Calculations on V_O–Cl complex near the a-Al2O3/a-InGaZnO4 interface (5.1 Å into the amorphous Al2O3 from interface 1) with HISS (remark: one site in one model; not checked against measurements) yield a dissociation energy for release of a free Cl atom, defect charge q = +1 in both initial and final states of 4.10 eV.
With HSE06, we obtain for a Ga dangling bond (backed by three As) with added Cl near the interface of Al2O3 on In0.5Ga0.5As(110) (0.8 Å into the In0.5Ga0.5As from interface 2, the lower (110) face of In0.5Ga0.5As against Al2O3) (remark: one site in one model; the site was built around H, so may be tight; a lower structure may be missing; the passivant also bonds to other atoms; includes a wider rearrangement of the stack; not checked against measurements) a dissociation energy for release of a free Cl atom, defect charge q = 0 in both initial and final states of 4.71 eV, a binding energy relative to an isolated Cl atom (positive if bound) with the Fermi level at the valence band maximum of In0.5Ga0.5As of 3.49 eV, a BE w.r.t. free Cl atom (positive = bound, midgap EF in In0.5Ga0.5As) of 3.75 eV and a Cl binding energy relative to the gas-phase atom (positive when bound, electron chemical potential at the In0.5Ga0.5As CBM) of 4.01 eV.